Computed values

When Li<sub>3</sub>CuS<sub>2</sub> [#72] is calculated with HSE06, the theoretical minimum vertical gap between the valence and conduction bands is 3.39 eV.

When TmMg5Ir4 [P4/m] is calculated with r2SCAN, the volume per atom is 16.5 Å^3/atom.